Calculated properties

With r²SCAN+D3(BJ)-ATM+SOC, we obtain for Ga substituting for Ge in pyrochlore Lu2Ge2O7 (Fd-3m) (1 in 8) a substitution energy of 1.75 eV.

With optB86b-vdW, we obtain for Ga substituting for Sb in HgSbAs (P3m1) (1 in 9) (remark: doubtful: it includes the strain energy of another functional's geometry) a substitution energy of -0.14 eV.

Calculations on a neutral cobalt-on-zirconium antisite defect in zirconium cobalt nickel silicide Zr₂CoNi₃Si₄ (No. 115) (supercell of 40 atoms) with DFT (PBEsol) yield a density of states within about 0.4 eV of the Fermi level of 0.524 states/eV per atom, a spin polarisation near the Fermi level of -2.76 %, a net spin moment of the cell of 3.28 μB and a largest spin moment on one atom of 1.339 μB.

Calculations on ordered PtS₀.₇₅Te₁.₂₅ (No. 156) with r²SCAN+rVV10 yield a density of states within about 0.4 eV of the Fermi level of 0.320 states/eV per atom.